Simulation summary

At the optB88-vdW level, V substituting for Hf in HfZr2SnSe8 (P-3m1) (1 in 4) (remark: doubtful) shows a net spin magnetization integrated over the cell of 1.008 μB.
According to PBEsol, the Au_Pd defect (site 2 of 7) in Pt3Pd13 (No. 38) (1 out of 26) has a substitution energy E_sub of -0.03 eV.
According to r²SCAN+SOC, the (100) facet of CaMgBi (No. 139) (thickness t = 6.8 Å) (remark: doubtful) has a N(E) within ~0.2 eV of EF of 0.437 states/eV per atom.
According to PBEsol, CoPt (No. 164) has a longitudinal sound velocity vl (polycrystalline) of 4.863 km s⁻¹, a transverse wave speed cT in a polycrystalline solid of 2.399 km s⁻¹ and a Debye temperature derived from elastic moduli of 340.2 K.
According to PET-OMAD-S (machine-learned potential), a neutral Zn vacancy (site 2 of 5) in La2Zn7Ga (P-4m2) (30-atom cell, from the pure elements) has an energy of formation of 1.10 eV.
At the r²SCAN+D3(BJ) level, the neutral V_P defect (next to 2 Nb, 3 Ta and 1 W) in Ta4NbWP6 (No. 44) (calculated in a cell of 36 atoms) shows a N(E) within ~0.4 eV of EF of 0.312 states/eV per atom.
At the PBEsol level, CdHg2Zn2Te5 (No. 160) shows an E_form of -0.28 eV atom⁻¹.
At the r²SCAN+rVV10 level, ordered ReS0.5Te1.5 (No. 2) shows a computed widest DOS gap near the Fermi level EF of 0.482 eV and a computed electronic gap between occupied and empty levels of 0.482 eV.
At the BEEF-vdW level, Cd substituting for Bi in Zr2BiAs (P63/mmc) (1 in 8) shows a N(E) within ~0.4 eV of EF of 0.477 states/eV per atom.
According to HSE06+D3(BJ), TaVSn2Se8 (No. 2) has a net spin moment of 0.16 Bohr magnetons per atom.
At the PBEsol level, the (110) surface of Fe4PtNi (Pmmm) (4.2 Å film) (remark: doubtful) shows a surface energy σ of 2.22 J/m^2.
According to r2SCAN, the Ta_Fe defect (site 2 of 2) in hexagonal BaFeO3 (1 out of 6) has a N(E) within ~0.4 eV of EF of 0.217 states/eV per atom, a degree of spin polarisation around EF of -84.32 %, a net spin magnetization integrated over the cell of 17 μB and a maximum local spin moment of 3.904 μB.
At the r2SCAN level, CdHg4SeSTe3 (Pm) shows an enthalpy of mixing ΔH_mix from the R3m end members CdHg4Se2Te3 and CdHg4S2Te3 of -0.348 meV atom⁻¹.
According to HSE06, TiPt3Cu2 (No. 10) has a computed energy band gap of 0.00 eV.
According to PET-OMat-S+D3(BJ) (machine-learned potential), Hf2Pt2S3Se5 (No. 8) (remark: without LO-TO splitting) has a highest optical phonon frequency at Γ of 380 1/cm.
According to HSE06, the neutral H_i defect in CaLa2Ru (No. 12) (supercell size: 24 atoms, reference: pure elements) (remark: doubtful: it includes the strain energy of another functional's geometry) has an energy of formation of -0.69 eV.
According to HSE06, a neutral Ge vacancy (next to 1 Si and 3 Sn) in SnGe3Si (P1) (30-atom cell) has a N(E) within ~0.4 eV of EF of 0.148 states/eV per atom.
According to PBEsol, the Cd_Li defect (site 2 of 2) in Li2CaPbCl6 (No. 146) (1 out of 8) has a computed widest DOS gap near the Fermi level EF of 2.552 eV and a computed electronic gap between occupied and empty levels of 0.214 eV.
At the SCAN+rVV10 level, Hf3Zr2WSi6C12 (No. 157) shows a mean atomic volume of 12.8 Å³/atom.
At the PBEsol level, the (100) surface of Au3Sn2Bi (P21/m) (14.4 Å film) shows a surface energy σ of 0.50 J/m^2.
According to MACE-MPA-0 (machine-learned potential), La3CeCu2O8 (Amm2) has a mean atomic volume of 14.2 Å³/atom.
According to LDA, the (001) facet of Cu2ZrTe3 (No. 12) (thickness t = 7.1 Å) has a N(E) within ~0.2 eV of EF of 0.124 states/eV per atom.
At the LDA+U level, the Mn_Li defect in antifluorite lithia (1 out of 32) shows a maximum local spin moment of 4.145 μB.
According to HSE06, the S_As defect in In3Al3P2As4 (No. 21) (x_S = 12.5%) has a computed widest DOS gap near the Fermi level EF of 1.531 eV and a computed electronic gap between occupied and empty levels of 0.000 eV.
According to r²SCAN+D3(BJ), the Al_Ru defect in ruthenium metal (1 out of 36) has a N(E) within ~0.4 eV of EF of 0.798 states/eV per atom.
At the PET-OMat-S (machine-learned potential) level, AuCuNi3Sn2 (No. 8) shows a mean atomic volume of 16.2 Å³/atom.
At the PBEsol level, the (10-10) facet of V4In2CN (No. 164) (thickness t = 7.8 Å) shows a surface energy σ of 2.48 J/m^2.
At the r2SCAN level, the (110) facet of PtAg5 (No. 123) (thickness t = 8.0 Å) shows a mean distance to the closest neighbouring atom of 2.809 Å, a geometric slab thickness excluding atomic radii of 6.181 Å and a shortest interatomic contact of 2.710 Å.
According to TM, the S_P defect in Y2Pt6P (No. 12) (x_S = 25%) has a N(E) within ~0.4 eV of EF of 0.405 states/eV per atom.
According to N12-SX, the (110) facet of cadmium polonide (No. 216) (thickness t = 7.1 Å) has an E_vac − E_VBM of 5.06 eV.
At the HSE06 level, the neutral V_Ga defect (site 3 of 3) in Ga2Al2PAs3 (No. 8) (calculated in a cell of 32 atoms) (remark: doubtful: the moment doesn't fit the electron count, so bands are partly filled on this k-mesh) shows a computed widest DOS gap near the Fermi level EF of 1.185 eV, a computed electronic gap between occupied and empty levels of 0.000 eV, a net spin magnetization integrated over the cell of 2 μB and a maximum local spin moment of 0.405 μB.
At the r2SCAN level, the (110) facet of MoIr3Al2 (No. 123) (thickness t = 4.1 Å) shows a computed energy band gap of 0.00 eV.